Task: estimate the rev-vdW-DF2 result for Zr-substitutional Re in freestanding ML 1T-ZrSe2 (remark: such values missed their lab check).
Answer: (-/0) level relative to the valence band maximum 0.37 eV, (-/0) level's depth below the conduction band minimum 0.09 eV, (0/-1) transition level referenced to vacuum -5.39 eV, (2-/-) level relative to the valence band maximum 0.70 eV, (2-/-) level's depth below the conduction band minimum -0.24 eV and (-1/-2) transition level referenced to vacuum -5.07 eV

Task: estimate the HSE06 result for an interstitial As atom in zinc-blende aluminum phosphide (remark: a lower state may be missing; the guest may have taken a host atom's site; this method missed its lab check).
Answer: (+/3+) level relative to the valence band maximum 0.37 eV and (+/3+) level's depth below the conduction band minimum 1.91 eV

Q: What does HSE06 give for a substitutional B impurity paired with an interstitial Mn atom in diamond cubic silicon (No. 227) (most stable geometry for each charge state)?
A: The (0/+) level relative to the valence band maximum is 0.77 eV, the pressure dependence of the (+1/0) level above EV, d(ET − EV)/dP is -23 meV/GPa and the linear pressure coefficient of E_CBM − ε(+1/0) is 5 meV/GPa.

Task: estimate the r2SCAN with HSE06 band edges result for a substitutional C impurity at the W site in tungsten trioxide (No. 14) (remark: the host's gap is unsure; the carriers probably lie mostly on the host's atoms).
Answer: (2-/2+) level relative to the valence band maximum 1.69 eV and (2-/2+) level's depth below the conduction band minimum 1.42 eV

Q: What does G0W0@r2SCAN + r2SCAN+rVV10 relaxation energies give for a substitutional Sb impurity at the In site in ordered In0.75Al0.25As (No. 215) (atomically ordered alloy) (remark: spin-orbit coupling matters here, and is left out; not converged with the cell's size; not checked against measurements)?
A: The (+/2+) level relative to the valence band maximum is 0.74 eV and the (0/+) level relative to the valence band maximum is 1.05 eV.

Task: estimate the HISS result for a substitutional Re impurity at the Si site in β-silicon nitride (No. 176) (μ_tot(q = -3) = 0 μB, μ_tot(q = -4) = 1 μB) (remark: one charge is never the lowest (negative U); an unsure charge correction; this method missed its lab check).
Answer: (4-/3-) level relative to the valence band maximum 5.93 eV and (4-/3-) level's depth below the conduction band minimum 0.69 eV

Q: What does HSE06 + a hydrogenic model with r2SCAN's band mass give for an interstitial Mg atom in anatase (titanium dioxide) (remark: a lower state may be missing; the host's gap is unsure; this method missed its lab check)?
A: The (+/2+) level relative to the valence band maximum is 3.67 eV, the (+/2+) level's depth below the conduction band minimum is 0.02 eV, the (0/+) level relative to the valence band maximum is 3.68 eV and the (0/+) level's depth below the conduction band minimum is 0.00 eV.

Task: estimate the G0W0@r2SCAN + r2SCAN relaxation energies result for a substitutional W impurity at the Ga site in zinc-blende gallium phosphide (No. 216) (remark: spin-orbit coupling matters here, and is left out; less sure for a partly filled d or f shell; not converged with the cell's size; not checked against measurements).
Answer: (-/0) level relative to the valence band maximum 1.64 eV

Q: What does r2SCAN+rVV10 give for Zn_Mo in free-standing monolayer 2H-MoS2 (remark: such values missed their lab check)?
A: The (2-/-) level relative to the valence band maximum is 2.10 eV, the (2-/-) level's depth below the conduction band minimum is -0.33 eV and the (-1/-2) transition level referenced to vacuum is -4.06 eV.

Task: estimate the DD-r2SCAN result for a vacancy of La next to interstitial H in hexagonal La2O3 (P-3m1) (in its lowest form at each charge) (remark: the pair may not be bound; not checked against measurements).
Answer: (4-/2-) level relative to the valence band maximum 4.60 eV, pressure dependence of the (-2/-4) level above EV, d(ET − EV)/dP 36 meV/GPa and linear pressure coefficient of E_CBM − ε(-2/-4) -33 meV/GPa

Q: What does G0W0@r2SCAN + r2SCAN relaxation energies give for interstitial Ru in CaF2 (Fm-3m) (remark: a lower state may be missing; less sure for a partly filled d or f shell; an unsure finite-size correction; a charge may not be stable; the host's gap may be too narrow; not converged with the cell's size; not checked against measurements)?
A: The (3-/2-) level relative to the valence band maximum is 10.68 eV.

Q: What does r2SCAN+rVV10 give for N_S in free-standing monolayer Janus 2H-MoSSe (remark: such values missed their lab check)?
A: The (0/+) level relative to the valence band maximum is -0.02 eV, the (0/+) level's depth below the conduction band minimum is 1.69 eV, the (+1/0) transition level referenced to vacuum is -5.90 eV, the (-/0) level relative to the valence band maximum is 0.93 eV, the (-/0) level's depth below the conduction band minimum is 0.74 eV and the (0/-1) transition level referenced to vacuum is -4.95 eV.